Calculated properties

The band of the Hf-Cl stretch of Cl bonded to Hf (the lower in wavenumber of 2 such; one mode per cell) at the reacting site after the step Ta-O-H* + HfCl4 → Ta-O-HfCl3* + HCl (earlier: TaCl5 binds at O-H and loses Cl as HCl, then H2O replaces the grafted group's Cl with OH, releasing HCl (four times)) on OH-terminated α-cristobalite SiO2(101) with 4.9 single Si-OH groups per nm² (1.6 nm² cell) was studied in r2SCAN+rVV10 (remark: the product may have lower forms; less sure, as it couples to atoms that were held), where its relative weight of the specified vibration in the band equals 71 %.